We ran r²SCAN on cubic Hg2Sb2O7 (space group #227) and found that its principal component of the electric field gradient at the mercury site is -27.2 ×10²¹ V/m², its EFG asymmetry parameter η at the Hg site is 0.00, its magnitude of the Hg quadrupole coupling constant is 255 MHz and its highest ν_NQR(Hg) is 127 MHz.
We ran r²SCAN+rVV10 with HSE06 band edges on a Ti5Te4 (110) [I4/m] contact on SnS (100) [Pnma] (remark: this method failed a lab check: a barrier's change between two metals on one substrate) and found that its electron Schottky barrier is 0.07 eV.
When the 197Au Mössbauer spectrum of La2AuAl3 (space group P63/mmc) is calculated with r²SCAN, the Mössbauer quadrupole splitting of gold is -0.02 mm/s, the principal component of the electric field gradient at the gold site is -0.159 ×10²¹ V/m² and the EFG asymmetry parameter η at the Au site is 0.00.
When HfFeCoGa (space group F-43m) is calculated with r²SCAN, the Fermi-level density of states g(EF) in the presence of SOC is 0.47 per eV per atom.
We ran r²SCAN on tetragonal Ca-Pt-Au-Al compound Ca2Pt3AuAl4 (space group #115) and found that its principal component of the electric field gradient at the gold site is 15.5 ×10²¹ V/m² and its EFG asymmetry parameter η at the Au site is 0.00.
We ran r²SCAN on hexagonal Hf-Ir-Cu-Al compound Hf3Ir2CuAl3 (space group #189) and found that its principal component of the electric field gradient at the hafnium site is 21.3 ×10²¹ V/m², its EFG asymmetry parameter η at the Hf site is 0.18, its magnitude of the Hf quadrupole coupling constant is 1734 MHz, its highest ν_NQR(Hf) is 370 MHz, its principal component of the electric field gradient at the iridium site is 41.4 ×10²¹ V/m² and its EFG asymmetry parameter η at the Ir site is 0.00.
When rhombohedral Ca-Ag-Au-In compound Ca4Ag2AuIn (space group #166) is calculated with r²SCAN, the principal component of the electric field gradient at the gold site is 5.29 ×10²¹ V/m², the EFG asymmetry parameter η at the Au site is 0.00, the magnitude of the Au quadrupole coupling constant is 69.9 MHz and the highest ν_NQR(Au) is 35.0 MHz.
We ran r²SCAN on the 193Ir Mössbauer spectrum of hexagonal Y-Mg-Ir-Zn compound Y3Mg3IrZn2 (space group #189) and found that its Mössbauer quadrupole splitting of iridium is 0.25 mm/s, its principal component of the electric field gradient at the iridium site is 1.61 ×10²¹ V/m² and its EFG asymmetry parameter η at the Ir site is 0.00.
When monoclinic La2MgMnO6 (lanthanum magnesium manganese oxide) (space group #12) is calculated with r²SCAN + spin-orbit coupling, the m_orb(Mn) for M ∥ [0.17 1 0.05] is -0.014 μB and the m_orb(Mn) for M ∥ [0.87 −0.27 1] is -0.013 μB.
We ran r²SCAN on trigonal AcRhSbO6 (space group #163) and found that its magnitude of the Sb quadrupole coupling constant is 99.8 MHz, its highest ν_NQR(Sb) is 29.8 MHz, its principal component of the electric field gradient at the oxygen site is -9.45 ×10²¹ V/m², its EFG asymmetry parameter η at the O site is 0.65, its magnitude of the O quadrupole coupling constant is 5.85 MHz and its highest ν_NQR(O) is 1.64 MHz.
When C_{O} in cubic Na3SbO3 (space group #217) is calculated with r²SCAN with HSE06 band edges, the (0/-) level's depth below the conduction band minimum is 0.89 eV.
We ran r²SCAN on tetragonal Ag-Au-Ga compound Ag3Au4Ga (space group #139) and found that its principal component of the electric field gradient at the gold site is -6.10 ×10²¹ V/m², its EFG asymmetry parameter η at the Au site is 0.86, its magnitude of the Au quadrupole coupling constant is 80.7 MHz and its highest ν_NQR(Au) is 45.1 MHz.
When Sb_{Sn} in monoclinic Hf3SnO8 (hafnium tin oxide) (space group #3) (in the growth that favours it most) is calculated with r²SCAN with HSE06 band edges, the energy of formation for net charge 0 with the electron chemical potential at the VBM is 1.12 eV.
We ran r²SCAN on tetragonal La-Ti-Au-Al compound La2TiAu3Al4 (space group #115) and found that its principal component of the electric field gradient at the lanthanum site is -6.10 ×10²¹ V/m².
When orthorhombic LaO(O2) (space group #63) is calculated with r²SCAN, the root-mean-square displacement of La along one axis at 0 K is 0.033 Å and the root-mean-square displacement of O along one axis at 0 K is 0.064 Å.
When an Os (0001) contact to 1L Bi2Te3 is calculated with r²SCAN+rVV10 with HSE06 band edges (remark: the sheet didn't stay whole; this method failed a lab check: a barrier's change between two contacts, against spectra), the electron Schottky barrier is -0.887 eV and the hole Schottky barrier is 1.325 eV.
When monoclinic SrCr(AsO4)2 (space group #12) is calculated with r²SCAN + spin-orbit coupling, the MAE/V is 0.098 MJ/m³ and the anisotropy energy E_ani is 0.098 meV per magnetic atom.
We ran r²SCAN on orthorhombic Mg2ScPN4 (space group #31) and found that its polaron-renormalized hole effective mass is 7.4 m0.
We ran r²SCAN on cubic CsMn(CN)3 (space group #225) and found that its per-atom electron population of the occupied N(2p) states is 3.8 and its mean energy of the filled nitrogen 2p states measured from the Fermi level is -5.74 eV.
When BiITe/In2Se3-tet bilayer is calculated with r²SCAN+rVV10, the potential step due to the interface dipole is -0.005 eV.
When monoclinic KLiMnN2 (potassium lithium manganese nitride) (space group #12) is calculated with r²SCAN, the AFM ordering temperature (TN) is 170 K and the ΘCW is -123 K.
When orthorhombic Mg-Cu-Au compound Mg8CuAu2 (space group #71) is calculated with r²SCAN, the magnitude of the Au quadrupole coupling constant is 37.3 MHz and the highest ν_NQR(Au) is 18.7 MHz.
When W_{Bi} in monoclinic Ca2BiGaO6 (calcium bismuth gallium oxide) (space group #14) (in equilibrium with the phases into which the crystal would decompose) is calculated with r²SCAN with HSE06 band edges (remark: further charges may be stable), the energy of formation for net charge +1 with the electron chemical potential at the VBM is -1.82 eV and the energy of formation for net charge 0 with the electron chemical potential at the VBM is 0.90 eV.
When orthorhombic Mg-Pt-Zn compound Mg2PtZn (space group #63) is calculated with r²SCAN, the principal component of the electric field gradient at the platinum site is -4.57 ×10²¹ V/m² and the EFG asymmetry parameter η at the Pt site is 0.35.